Calculations on Zn on Cd's site in wurtzite CdS (space group P63mc) with DD-RSH-CAM (remark: a charge may not be stable; a further charge may be stable) yield a q$_{max}$ (stable charge states) of 2 e and a lowest charge state that is stable of 0.00 e. With r2SCAN, we obtain for an O atom (bonded to 1 In, 2 Ga and 1 Zn; 2.68 Å from the defect) at an O vacancy holding two H (charge 0; as two H on metals; the missing O was bonded to 2 Ga and 1 Zn; nearest metals Ga at 1.9 Å, Zn at 2.1 Å, Ga at 2.5 Å, Ga at 3.1 Å and Zn at 3.4 Å) in non-crystalline InGaZnO$_{4}$ (remark: not checked against measurements; a learned potential made the glass; with the core hole its sign may differ) an O 1s XPS binding energy shift (initial-state approximation) referenced to the mean of all O sites in the defect-free film of 0.53 eV and an initial-state O 1s core-level binding energy shift relative to the same atom in the defect-free structure of 0.20 eV. Calculations on a shorted MIM capacitor with a wurtzite Al$_{0.67}$Sc$_{0.33}$N(0001) layer and SrNbO$_{3}$(001) electrodes (SrO termination) (8 cation planes thick, ordered alloy with zigzag chains of the rarer cation, cubic perovskite SrNbO3 strained to fit the film, abrupt single-domain model, planes counted from the interface that the polarization points away from) with r2SCAN+rVV10 (remark: not checked against measurements; an electrode reconstructed) yield an average cation Bader charge in cation layer 7 of 2.20 e and an average cation Bader charge in cation layer 8 of 2.20 e. Calculations on dissociative ionization of gaseous SiH$_{3}$(NCO) into SiH$_{2}$(NCO) + H⁺ + 2 e⁻ by electron impact with r2SCAN-D4//ωB97X-D3(BJ) (remark: not checked against measurements) yield a thermodynamic threshold energy at 0 K of 17.30 eV. With r2SCAN+rVV10, we obtain for the band of the O-H stretch of hydrogen-bonded OH bonded to Si (the lower in wavenumber of 2 such; 7 modes per cell) on α-quartz SiO2(0001) with 9.7 geminal silanols per nm² (1.4 nm² cell) (remark: such values missed their lab check in r2SCAN+rVV10; rough for a hydrogen-bonded group) a Morse estimate of the anharmonic vibrational wave number of 3154 1/cm. With r2SCAN on r2SCAN+rVV10 geometries, we obtain for the reaction Si-N + NH3 → Si-NH2 + H-N of one molecule with one Si-N bond in amorphous SiN:H containing 20 at.% hydrogen (modeled as Si$_{44}$N$_{62}$H$_{26}$) (at one 1.79 Å bond picked for a low transition state and for a low product, with the attacked Si bonded to 1 H and 3 N, and the leaving N to 1 H and 2 Si at angles of 109° and 136° to the bond) (remark: barely checked against measurements; the glass is a bond-switching model; probably about 0.2 eV too low, to judge by coupled cluster on molecules) an E$_{act}$ with respect to the molecule's most favorable state next to the bond of 0.65 eV. Calculations on gaseous Mo(iPrCp)H (name: hydrido(isopropylcyclopentadienyl)molybdenum) with ωB97X-D3(BJ) (remark: a ground state's spin is unsure) yield a zero-point energy correction of 4.732 eV. Calculations on the reaction FC6H4NH2 → C6H5FN* + H* (by N-H scission) on a-Al$_{2}$O$_{3}$ (7.2 OH/nm²) (1.11 nm² supercell) with HSE06-D3(BJ)//r2SCAN+rVV10 (remark: not checked against measurements; one patch of a glass that a learned potential made; the slab has a lower form) yield a ΔE, separated reactants → adsorbed products of -0.46 eV. Calculations on wurtzite-type AlN with yttrium substituted on 41.7% of the cation sites (fully relaxed, single Al$_{28}$Y$_{20}$N$_{48}$ SQS) with HSE06 on r2SCAN+rVV10 geometries (remark: this method missed its lab check) yield a calculated band-gap energy (counting any defect levels) of 3.6 eV. Calculations on H_i at the core of the undissociated screw dislocation in Si (space group Fd$\bar{3}$m) (Burgers vector 1/2⟨110⟩, line along ⟨110⟩, core structure: glide set, reconstructed with a double period, one defect per 15.4 Å of line) with r2SCAN (remark: not checked against measurements) yield a (+1/0) transition level above the bulk valence band maximum for the defect at the dislocation core of 0.33 eV and a (+1/-1) transition level above the bulk valence band maximum for the defect in bulk material of 0.56 eV. With r2SCAN+rVV10, we obtain for initially bare monoclinic HfO2(-111), after replacing 6.9 O per nm² by 2 Br each (1.31 nm² cell) (remark: a rebuilt layer, which a real surface needn't reach) an initial mean Bader charge on lifted surface Hf with 5 bonds to added Br of 2.69 e and a mean Bader charge of lifted surface Hf bonded to 5 Br from the added atoms, after modification of 2.24 e. With PBE0-D3(BJ)/SMD//B3LYP-D4, we obtain for the aqueous reaction Si(OH)3(CH3) + H2O2 → Si(OH)3(OCH3) + H2O (undissociated molecules at 1 mol/L in pure water, no explicit solvent) (remark: checked against only a few measurements) a reaction Gibbs energy Δ$_{r}$G at 25 °C of -320.0 kJ/mol. Calculations on an N atom (bonded to 6 Ti at 2.13 to 2.18 Å; 3.5 Å into the electrode from the electrode's outer plane that the polarization points towards) in a stack of TiN(111)/o-Hf$_{0.5}$Zr$_{0.5}$O$_{2}$/TiN(111) capacitor with r2SCAN (remark: one small model of the interface; the stack's own moments are left out) yield a N Bader charge (ground state) of -1.81 e. With r2SCAN-D4//ωB97X-D3(BJ), we obtain for the gas-phase dissociative electron attachment e⁻ + 4-ClC6H4NH2 → C6H5ClN (SMILES [NH]c1ccc(Cl)cc1) + H⁻ (parent molecule: 4-chloroaniline) (remark: not checked against measurements) a thermodynamic threshold energy at 0 K of 2.99 eV. Calculations on an N vacancy near the interface of SiO2 on Si3N4 (5.8 Å into the amorphous Si3N4 from interface 1, at a site bonded to 3 Si) with HSE06 (remark: one site in one model; the carrier is trapped on other atoms nearby; this method missed its lab check) yield an A$_{iso}$(14N) of the atom with the highest spin population, q = +2 of 29.3 MHz. Calculations on the reaction Si-F + HBr → Si-Br + HF of one molecule with one Si-F bond in Si$_{36}$F$_{8}$O$_{68}$ model of FSG (SiOF) containing 7 atom % F (for a single site chosen for its low-energy transition state, bond length 1.58 Å, the Si under attack bound to 1 F and 3 O and the departing F to 1 Si) with transition-state theory on r2SCAN+rVV10 (remark: not checked against measurements; the glass is a bond-switching model; no tunnelling or back reaction) yield a log₁₀(k$_{0}$/s⁻¹) at 25 °C, with the zero-point term absorbed into the prefactor k$_{0}$ of 12.1, a log₁₀ of the elementary-step rate constant in s⁻¹ once the molecule has reached the bond, at 400 °C of -1.8, a log10(r/s⁻¹) for the per-bond rate r at 400 °C and an equilibrium gas pressure of 1 bar of -5.3, a log₁₀(k$_{0}$/s⁻¹) at 400 °C, with the zero-point term absorbed into the prefactor k$_{0}$ of 11.8, a log₁₀ of the elementary-step rate constant in s⁻¹ once the molecule has reached the bond, at 900 °C of 3.8 and a log10(r/s⁻¹) for the per-bond rate r at 900 °C and an equilibrium gas pressure of 1 bar of -0.6. With scalar-relativistic ωB97M-V, we obtain for the bromine–mercury neutral-atom pair in isolation (lowest-energy state found, classical scattering from the repulsive branch, as a function of c.m. collision energy) (remark: not checked against measurements) a momentum-transfer cross section at 100 eV of 5.11 Å², a momentum-transfer cross section at 300 eV of 3.32 Å², a momentum-transfer cross section at 1000 eV of 1.90 Å² and a momentum-transfer cross section at 3000 eV of 1.04 Å². With LDA, we obtain for an α-PbO$_{2}$-type (TiO$_{2}$)_12 cell with 2 × Ga_Ti and 1 × V_O (relaxed to zero stress, lowest-energy configuration sampled) (remark: the same calculation in r2SCAN+rVV10 missed its lab check; these methods wrongly put other TiO2 phases below rutile; the α-PbO2-type cell's phonons weren't tested) a total-energy difference (this phase minus rutile) of -6.3 meV per formula unit. Calculations on Ir(310) (space group Fm$\bar{3}$m) (15.8 Å slab model cut between planes separated by 0.61 Å, positions optimized in a (1×1) cell, iridium site 2.27 Å deeper than the outermost atom) with r2SCAN yield an atomic displacement along the outward surface normal from the bulk-truncated position of -0.02 Å, an in-plane displacement from the bulk position of 0.04 Å, a q$_{Bader}$ of 0.07 e and a nearest-neighbor Ir-Ir distance of 2.577 Å. Calculations on the reaction Ru(dmbd)(CO)* → Ru(dmbd)* + CO* on Ru(10-11) (dmbd: 2,3-dimethylbutadiene) with rev-vdW-DF2 (remark: this method puts whole depositions too far uphill) yield a ΔE$_{r}$ (each adsorbed species calculated separately) of 0.08 eV. With r2SCAN+rVV10, we obtain for an unsupported 3-cation-layer (111) slab cleaved from ferroelectric o-Hf$_{0.5}$Zr$_{0.5}$O$_{2}$ (Pca21) (P ∥ c, alt. Hf/Zr planes, 1×2 cell, 1 O²⁻ per 91 Å² relocated from (−) face to (+) face) (remark: not checked against measurements) a separation of cation layers 1 and 2 (layer 1 at the face with positive polarization charge) of 3.009 Å and a separation of cation layers 2 and 3 (layer 1 at the face with positive polarization charge) of 2.938 Å. Calculations on an O atom (bonded to 4 Al at 1.80 to 2.08 Å; 4.2 Å from the defect's centre; 4.2 Å into the amorphous Al2O3 from the interface) at an O vacancy (charge +2; 3.3 Å into the amorphous Al2O3 from the interface) in a stack of Al2O3 on cation-terminated In0.5Ga0.5As(001) with r2SCAN ΔSCF on HSE06 geometries (remark: atoms' shifts narrowly missed their lab check; one small model of the interface; the alloy is an ordered stand-in) yield an O 1s BE shift vs. the same atom without the defect of 1.51 eV. Calculations on gaseous RhH(NH2)Cl(PF3) with ωB97X-D3(BJ) (remark: a species has a lower, rearranged form) yield a dipole moment μ of 4.04 D. Calculations on the complex formed by a carbon substitutional on oxygen and a silicon substitutional on zirconium in monoclinic ZrO$_{2}$ (charge +2, at a 3-fold site of O, C1 symmetry, local vibrational mode: the 2nd highest of 2) with r2SCAN (remark: its lab check passed, but had no case like this) yield a harmonic isotopic shift Δν relative to ¹²C on ¹³C labeling of the defect's C atom of -17.5 1/cm, a ²⁸Si→³⁰Si isotope shift of the harmonic frequency for the defect's Si atom of -1.4 1/cm and a harmonic wavenumber shift Δν for ¹⁸O-for-¹⁶O substitution at one oxygen atom 1.42 Å from the defect's carbon of -12.4 1/cm.